Calculated properties

Task: estimate the LAK with a full core hole on r²SCAN geometries result for an O atom (neighbours Ga at 1.87 Å (which has 4 O), Zn at 1.96 Å (4 O), In at 2.04 Å (5 O)) in amorphous InGaZnO4 of low density (5.24 g/cm³) (defect-free, quenched sample 3, 1 eV broadening, energy scale calibrated to ZnO's measured peak) (remark: such values missed their lab check; a learned potential made the glass).
Answer: O K-edge absorption threshold (taken at a cross-section of 0.25 Mb) 531.91 eV, O K-edge XAS intensity-weighted average energy (IWAE, 528–548 eV) 538.26 eV, position of the 1st of 5 absorption peaks at the O K edge 533.5 eV, absorption peak position E_peak at the O K edge (peak 2 of 5) 536.0 eV, O K-edge photoabsorption peak location (no. 3 of 5) 538.9 eV and O K-edge XANES peak energy (peak 4 of 5) 543.7 eV

Task: estimate the r²SCAN with a full core hole result for an O atom (neighbours Zn at 1.91 Å (which has 5 O), In at 2.16 Å (6 O), In at 2.21 Å (6 O), In at 2.26 Å (6 O)) in non-crystalline In-Zn oxide of metal composition In:Zn = 1:1 (defect-free, quenched sample 4, 1 eV broadening, energy scale calibrated to ZnO's measured peak) (remark: such values missed their lab check; a learned potential made the glass).
Answer: O K-edge absorption threshold (taken at a cross-section of 0.25 Mb) 531.62 eV, O K-edge XAS intensity-weighted average energy (IWAE, 528–548 eV) 538.41 eV, position of the 1st of 2 absorption peaks at the O K edge 533.7 eV and absorption peak position E_peak at the O K edge (peak 2 of 2) 539.1 eV

Q: What does r²SCAN with half a core hole give for an O atom (neighbours Ga at 1.88 Å (which has 4 O), In at 2.05 Å (5 O), In at 2.06 Å (5 O); 2.43 Å from the defect) at an O vacancy (charge 0; the missing O was bonded to 3 In and 1 Zn; nearest metals Zn at 1.8 Å, In at 2.1 Å, In at 2.6 Å, In at 2.7 Å and Ga at 3.1 Å) in amorphous In-Ga-Zn oxide (In:Ga:Zn = 4:2:3) (1 eV broadening, energy scale calibrated to ZnO's measured peak) (remark: such values missed their lab check; a learned potential made the glass)?
A: The O K-edge absorption threshold (taken at a cross-section of 0.25 Mb) is 531.21 eV, the O K-edge XAS intensity-weighted average energy (IWAE, 528–548 eV) is 538.75 eV, the position of the 1st of 5 absorption peaks at the O K edge is 532.8 eV, the absorption peak position E_peak at the O K edge (peak 2 of 5) is 534.9 eV, the O K-edge photoabsorption peak location (no. 3 of 5) is 537.0 eV and the O K-edge XANES peak energy (peak 4 of 5) is 539.3 eV.

Q: What does LAK with a full core hole on r²SCAN geometries give for an O atom (neighbours Ga at 1.88 Å (which has 5 O), Zn at 1.93 Å (4 O), In at 2.06 Å (5 O)) in amorphous oxide with a metal composition of In:Ga:Zn = 1:1:4 (defect-free, quenched sample 1, 1 eV broadening, energy scale calibrated to ZnO's measured peak) (remark: such values missed their lab check; a learned potential made the glass)?
A: The O K-edge absorption threshold (taken at a cross-section of 0.25 Mb) is 531.54 eV, the O K-edge XAS intensity-weighted average energy (IWAE, 528–548 eV) is 538.81 eV, the position of the 1st of 3 absorption peaks at the O K edge is 533.3 eV, the absorption peak position E_peak at the O K edge (peak 2 of 3) is 535.9 eV and the O K-edge photoabsorption peak location (no. 3 of 3) is 537.3 eV.

Task: estimate the r²SCAN with a full core hole result for an O atom (neighbours Ga at 1.85 Å (which has 4 O), In at 2.16 Å (6 O), In at 2.16 Å (5 O); 2.09 Å from the defect) at an O vacancy (charge +2; the missing O was bonded to 2 In and 1 Ga; nearest metals In at 2.1 Å, In at 2.2 Å, Ga at 2.2 Å, In at 3.2 Å and In at 3.9 Å) in amorphous oxide with a metal composition of In:Ga:Zn = 4:1:1 (1 eV broadening, energy scale calibrated to ZnO's measured peak) (remark: such values missed their lab check; a learned potential made the glass).
Answer: O K-edge absorption threshold (taken at a cross-section of 0.25 Mb) 531.86 eV, O K-edge XAS intensity-weighted average energy (IWAE, 528–548 eV) 538.16 eV, position of the 1st of 4 absorption peaks at the O K edge 533.5 eV, absorption peak position E_peak at the O K edge (peak 2 of 4) 536.2 eV, O K-edge photoabsorption peak location (no. 3 of 4) 538.2 eV and O K-edge XANES peak energy (peak 4 of 4) 543.1 eV

Task: estimate the r²SCAN with a full core hole result for an O atom (neighbours Ga at 1.89 Å (which has 4 O), Zn at 1.97 Å (4 O), Zn at 2.01 Å (4 O), Zn at 2.04 Å (4 O); 2.21 Å from the defect) at an O vacancy (charge +2; the missing O was bonded to 2 Ga and 1 Zn; nearest metals Ga at 1.7 Å, Zn at 1.9 Å, Ga at 1.9 Å, Zn at 3.3 Å and In at 3.3 Å) in amorphous oxide with a metal composition of In:Ga:Zn = 1:1:2 (1 eV broadening, energy scale calibrated to ZnO's measured peak) (remark: such values missed their lab check; a learned potential made the glass; the structure isn't a minimum in HSE06; includes a lasting rearrangement of the glass).
Answer: O K-edge absorption threshold (taken at a cross-section of 0.25 Mb) 532.76 eV, O K-edge XAS intensity-weighted average energy (IWAE, 528–548 eV) 538.58 eV, position of the 1st of 2 absorption peaks at the O K edge 535.4 eV and absorption peak position E_peak at the O K edge (peak 2 of 2) 546.1 eV

Q: What does r²SCAN with half a core hole give for an O atom (neighbours Ga at 1.85 Å (which has 4 O), Ga at 1.97 Å (5 O), In at 2.10 Å (5 O)) in amorphous In-Ga-Zn oxide (In:Ga:Zn = 1:2:1) (defect-free, quenched sample 2, 1 eV broadening, energy scale calibrated to ZnO's measured peak) (remark: such values missed their lab check; a learned potential made the glass)?
A: The O K-edge absorption threshold (taken at a cross-section of 0.25 Mb) is 532.42 eV, the O K-edge XAS intensity-weighted average energy (IWAE, 528–548 eV) is 538.82 eV and the position of the only O K-edge absorption peak is 537.0 eV.

Task: estimate the LAK with a full core hole on r²SCAN geometries result for the mean spectrum of 8 random O atoms in non-crystalline In-Ga oxide of metal composition In:Ga = 1:1 (defect-free, quenched sample 4, 1 eV broadening, energy scale calibrated to ZnO's measured peak) (remark: such values missed their lab check; a learned potential made the glass).
Answer: O K-edge absorption threshold (taken at a cross-section of 0.25 Mb) 531.95 eV, O K-edge XAS intensity-weighted average energy (IWAE, 528–548 eV) 538.48 eV, position of the 1st of 2 absorption peaks at the O K edge 533.9 eV and absorption peak position E_peak at the O K edge (peak 2 of 2) 537.7 eV

Task: estimate the r²SCAN with a full core hole result for the mean spectrum of 32 random O atoms in amorphous oxide with a metal composition of In:Ga:Zn = 10:1:1 (defect-free, 1 eV broadening, energy scale calibrated to ZnO's measured peak) (remark: such values missed their lab check; a learned potential made the glass).
Answer: O K-edge absorption threshold (taken at a cross-section of 0.25 Mb) 531.40 eV, O K-edge XAS intensity-weighted average energy (IWAE, 528–548 eV) 538.31 eV, position of the 1st of 2 absorption peaks at the O K edge 533.3 eV and absorption peak position E_peak at the O K edge (peak 2 of 2) 538.1 eV

Q: What does r²SCAN with half a core hole give for an O atom (neighbours Zn at 2.00 Å (which has 4 O), Zn at 2.05 Å (4 O), In at 2.06 Å (5 O), Zn at 2.11 Å (4 O)) in amorphous oxide with a metal composition of In:Ga:Zn = 2:1:1 (defect-free, quenched sample 3, 1 eV broadening, energy scale calibrated to ZnO's measured peak) (remark: such values missed their lab check; a learned potential made the glass)?
A: The O K-edge absorption threshold (taken at a cross-section of 0.25 Mb) is 531.33 eV, the O K-edge XAS intensity-weighted average energy (IWAE, 528–548 eV) is 538.40 eV and the position of the only O K-edge absorption peak is 535.1 eV.

Task: estimate the r²SCAN with half a core hole result for an O atom (neighbours Zn at 1.95 Å (which has 4 O), Zn at 1.96 Å (4 O), Zn at 2.05 Å (4 O), In at 2.23 Å (6 O); 2.9 Å from the defect) at an O vacancy (charge +2; the missing O was bonded to 2 In and 2 Zn; nearest metals In at 2.0 Å, Zn at 2.3 Å, Zn at 2.3 Å, In at 3.0 Å and Zn at 3.4 Å) in amorphous In-Ga-Zn oxide (In:Ga:Zn = 3:1:1) (1 eV broadening, energy scale calibrated to ZnO's measured peak) (remark: such values missed their lab check; a learned potential made the glass; includes a lasting rearrangement of the glass).
Answer: O K-edge absorption threshold (taken at a cross-section of 0.25 Mb) 532.09 eV, O K-edge XAS intensity-weighted average energy (IWAE, 528–548 eV) 538.68 eV, position of the 1st of 4 absorption peaks at the O K edge 534.7 eV, absorption peak position E_peak at the O K edge (peak 2 of 4) 538.0 eV, O K-edge photoabsorption peak location (no. 3 of 4) 541.1 eV and O K-edge XANES peak energy (peak 4 of 4) 544.1 eV

Task: estimate the r²SCAN with a full core hole result for an O atom (neighbours In at 2.12 Å (which has 5 O), In at 2.14 Å (5 O), In at 2.16 Å (6 O), In at 2.34 Å (7 O)) in non-crystalline In-Ga oxide of metal composition In:Ga = 3:1 (defect-free, quenched sample 1, 1 eV broadening, energy scale calibrated to ZnO's measured peak) (remark: such values missed their lab check; a learned potential made the glass).
Answer: O K-edge absorption threshold (taken at a cross-section of 0.25 Mb) 531.58 eV, O K-edge XAS intensity-weighted average energy (IWAE, 528–548 eV) 538.43 eV, position of the 1st of 3 absorption peaks at the O K edge 533.5 eV, absorption peak position E_peak at the O K edge (peak 2 of 3) 536.7 eV and O K-edge photoabsorption peak location (no. 3 of 3) 539.3 eV